Calculated properties

* AgRbCsSb (space group P2₁/m), neutral Ag self-interstitial (Agᵢ), 32-atom supercell, elemental reference states: MACE-MPA-0+D3(BJ) (machine-learned potential) (remark: doubtful: the cell, or its vacuum, may be too small for this result) formation energy 1.39 eV
* Y₈P₃S₄ (space group C2/m), neutral vacant S site (VS) (site 3 of 3), 30-atom supercell, elemental reference states: HSE06 hybrid DFT (remark: doubtful: it includes the strain energy of another functional's geometry) formation energy 4.80 eV
* Be2Zn3S3Se2 (space group R3m), neutral Be vacancy (next to 3 S and 1 Se), 40-atom cell, from the pure elements: DFT (PBEsol) formation energy 3.72 eV
* VRbOBr₄ (space group C2), neutral Br self-interstitial (Brᵢ), 28-atom supercell, elemental reference states: rVV10 formation energy 0.57 eV
* TaCo2Cu (space group P4/mmm), neutral Ta-on-Co antisite, 32-atom cell, from the pure elements: r2SCAN meta-GGA formation energy 1.81 eV
* Rh₅IrS₈ (space group I-4m2), neutral Rh-on-S antisite (RhS) (next to 1 Ir and 3 Rh), 28-atom supercell, elemental reference states: r2SCAN meta-GGA (remark: doubtful) formation energy 3.19 eV
* Cu₉YMg₂ (space group C2/m), neutral Cu-on-Mg antisite (CuMg), 36-atom supercell, elemental reference states: r2SCAN meta-GGA formation energy 0.87 eV
* SnAg₂GeTe₄ (space group Fmm2), neutral vacant Te site (VTe) (site 1 of 2), 32-atom supercell, elemental reference states: HSE06 hybrid DFT (remark: doubtful: it includes the strain energy of another functional's geometry) formation energy 0.52 eV
* CsSc3Cu2Te6 (space group C2/m), neutral Cu-on-Sc antisite (6-fold site), 36-atom cell, from the pure elements: DFT-LDA (remark: doubtful: it includes the strain energy of another functional's geometry) formation energy 4.68 eV
* TiZr₄HfSi₄ (space group P4/m), neutral vacant Zr site (VZr), 30-atom supercell, elemental reference states: r2SCAN meta-GGA formation energy 4.29 eV
* Ru₆MgAs₄ (space group P-6m2), neutral Mg-on-Ru antisite (MgRu) (4-fold site), 33-atom supercell, elemental reference states: rev-vdW-DF2 (remark: doubtful: it includes the strain energy of another functional's geometry) formation energy 0.22 eV
* SnIn₄O₈ (space group C2/m), neutral vacant O site (VO) (next to 4 In), 26-atom supercell, elemental reference states: optB86b-vdW (remark: doubtful: it includes the strain energy of another functional's geometry) formation energy 3.65 eV